DFT results

Sr2TiPbO6 [#38] by HSEsol -> calculated energy band gap 1.95 eV